First-principles data

- CaLa2PbO6 (No. 148): r2SCAN meta-GGA conduction-band effective mass 0.71 m_0
- n-decane (C10H22), at p = 0.5 GPa: BEEF-vdW conduction-band effective mass 2.81 m_0
- Rb2GeClBr5 (No. 107): DFT (PBEsol) conduction-band effective mass 0.32 m_0
- Ag2AlBiO4 (No. 10): SCAN conduction-band effective mass 0.66 m_0
- nitrogen (No. 63), at p = 3 GPa: rev-vdW-DF2 conduction-band effective mass 1.55 m_0
- KMgBiI6 (No. 149), at p = 3 GPa: rSCAN conduction-band effective mass 0.68 m_0
- karrooite (magnesium dititanate), biaxially strained by +1.6% in the (010) plane: DFT (PBEsol) (remark: doubtful) conduction-band effective mass 1.62 m_0
- YbAsO4 (I41/amd), +3% uniaxial strain along [001], other dimensions held: HSE06 hybrid DFT conduction-band effective mass 0.42 m_0
- MgCdSn2O6 (R3): vdW-DF-cx conduction-band effective mass 0.24 m_0
- Ti2N2O (No. 164): r2SCAN meta-GGA conduction-band effective mass 0.68 m_0
- C10H14O4Pt (P-1), +1% biaxial strain in the (001) plane, other dimensions held: HSE06 hybrid DFT conduction-band effective mass 2.71 m_0
- InGa2AlSb4 (No. 82): SCAN conduction-band effective mass 0.02 m_0
- MgSe (R-3m): vdW-DF-cx conduction-band effective mass 0.24 m_0
- PbSbAsO6 (No. 149): SCAN conduction-band effective mass 0.37 m_0
- LaOBr (P4/nmm): r2SCAN+D3(BJ) conduction-band effective mass 0.73 m_0
- KTlZn2As2 (P-3m1), on the lattice of KTlZn2P2: vdW-DF-cx conduction-band effective mass 0.30 m_0